{"compound": "AgNiF₆", "space_group": "R-3", "method": "r²SCAN+U", "effective density of states in the valence band at room temperature [cm^-3]": 2.5e+20, "energy separation to the next valence band of the same spin [eV]": 0.32, "energy spacing ΔE between the α- and β-spin valence-band tops [eV]": 0.24}
{"compound": "Rb₂Cu₃NiF₁₂", "space_group": "C2", "method": "r²SCAN+U", "cell volume per atom [Å³ per atom]": 14.4}
{"compound": "NiCu₂Zn₅", "space_group": "I4/mmm", "method": "DFT (r2SCAN)", "450 nm reflectance [%]": 61, "550 nm reflectance [%]": 58, "633 nm reflectance [%]": 52, "650 nm reflectance [%]": 53}
{"compound": "YHfPt₂", "space_group": "P2₁/m", "method": "DFT (r2SCAN)", "DOS at EF with SOC [per eV per atom]": 0.42, "spin-orbit-corrected cohesive energy E_coh [eV/atom]": 6.30}
{"compound": "La₂CoSb₄", "space_group": "P-4m2", "method": "r²SCAN+rVV10", "centroid of the occupied Sb 5s PDOS (EF = 0) [eV]": -9.17, "5p-projected electron count per Sb site in the occupied bands": 3.5, "centroid of the occupied Sb 5p PDOS (EF = 0) [eV]": -2.49}
{"compound": "VCr₃Mn₄", "space_group": "Pmmm", "method": "DFT (r2SCAN)", "remark": "may be wrong, to judge by measurements", "Curie point [K]": 2560, "magnetic transition temperature (MFA) [K]": 3240, "ΘCW [K]": -4690, "magnon bandwidth [meV]": 907}
{"compound": "La₂RhPdGe₄", "space_group": "Amm2", "method": "DFT (r2SCAN)", "DOS at EF [per eV per atom]": 0.50}
{"compound": "CrPoO₂", "space_group": "R-3m", "method": "r²SCAN+U", "net magnetization [μ_B/atom]": 0.79}